Computed values

Within PBE0-D3(BJ) on r2SCAN+rVV10 geometries, the reaction Si-O + H2S → Si-SH + H-O of one molecule with one Si-O bond in Si2N2O with an amorphous structure (at one 1.63 Å bond picked for a low transition state and for a low product, with the attacked Si bonded to 3 O and 1 N, and the leaving O to 2 Si at an angle of 120° to the bond) (remark: barely checked against measurements; a learned potential made the glass; probably about 0.2 eV too low, to judge by coupled cluster on molecules; the attacked bond doesn't fully break) is found to have a transition state energy E_TS (referenced to the free gas and pristine glass) of 0.53 eV and an activation energy relative to the molecule's lowest-energy state next to the bond of 0.60 eV. Within r2SCAN+rVV10, the reaction Ge-Ge + H2 → Ge-H + H-Ge of one molecule with one Ge-Ge bond in amorphous GeSe (at one 2.72 Å bond picked as typical, with the attacked Ge bonded to 2 Se and 1 Ge, and the leaving Ge to 2 Se and 2 Ge at angles of 114°, 115° and 127° to the bond) (remark: barely checked against measurements; a learned potential made the glass; probably about 0.2 eV too low, to judge by coupled cluster on molecules) is found to have a transition state energy E_TS (referenced to the free gas and pristine glass) of 1.16 eV and an activation energy relative to the molecule's lowest-energy state next to the bond of 1.14 eV. The reaction Hf-O + H2 → Hf-H + H-O of one molecule with one Hf-O bond in Hf2Si2O5N2 with an amorphous structure (at one 2.21 Å bond picked for a low transition state, with the attacked Hf bonded to 6 O, and the leaving O to 3 Hf at angles of 99° and 137° to the bond) was studied in r2SCAN+rVV10 (remark: barely checked against measurements; a learned potential made the glass; other bonds change too; probably about 0.2 eV too low, to judge by coupled cluster on molecules; the search is unsure in glasses with a metal; the attacked bond doesn't fully break; a higher saddle may lie on the way), where its transition state energy E_TS (referenced to the free gas and pristine glass) equals 0.68 eV and its activation energy relative to the molecule's lowest-energy state next to the bond equals 0.91 eV. The reaction Ta-N + CH3OH → Ta-OCH3 + H-N of one molecule with one Ta-N bond in amorphous Ta3N5 (at one 2.11 Å bond picked for a low transition state, with the attacked Ta bonded to 6 N, and the leaving N to 4 Ta at angles of 95°, 119° and 148° to the bond) was studied in r2SCAN+rVV10 (remark: barely checked against measurements; a learned potential made the glass; other bonds change too; probably about 0.2 eV too low, to judge by coupled cluster on molecules; the search is unsure in glasses with a metal; the attacked bond doesn't fully break), where its transition state energy E_TS (referenced to the free gas and pristine glass) equals 1.13 eV and its activation energy relative to the molecule's lowest-energy state next to the bond equals 0.59 eV. The reaction O-H* + Mn(EtCp)2 → O-Mn(EtCp)* + EtCpH (first ligand exchange) on hydroxyl-covered α-Al2O3(0001) surface bearing 15.3 bridging OH groups nm⁻² (1.37 nm² cell) was studied in r2SCAN+rVV10 (remark: this method missed its lab check on barriers; crowded by its periodic images; the gas's spin state is unsure), where its apparent barrier referenced to separated reactants equals -0.51 eV. Within PBE0-D3(BJ) on r2SCAN+rVV10 geometries, the reaction Mg-O + NH3 → Mg-NH2 + H-O of one molecule with one Mg-O bond in amorphous CaMgSi2O6 (at one 2.1 Å bond picked for a low transition state, with the attacked Mg bonded to 5 O, and the leaving O to 1 Si, 2 Mg and 1 Ca at angles of 94°, 96° and 163° to the bond) (remark: barely checked against measurements; a learned potential made the glass; other bonds change too; probably about 0.2 eV too low, to judge by coupled cluster on molecules; the search is unsure in glasses with a metal) is found to have a transition state energy E_TS (referenced to the free gas and pristine glass) of 0.79 eV and an activation energy relative to the molecule's lowest-energy state next to the bond of 1.32 eV. The reaction Si-O + H2 → Si-H + H-O of one molecule with one Si-O bond in amorphous SiO2 of ordinary density, built by bond switching (at one 1.62 Å bond picked as typical, with the attacked Si bonded to 4 O, and the leaving O to 2 Si at an angle of 127° to the bond) was studied in r2SCAN on r2SCAN+rVV10 geometries (remark: barely checked against measurements; the glass is a bond-switching model; probably about 0.2 eV too low, to judge by coupled cluster on molecules), where its transition state energy E_TS (referenced to the free gas and pristine glass) equals 2.76 eV and its activation energy relative to the molecule's lowest-energy state next to the bond equals 2.68 eV.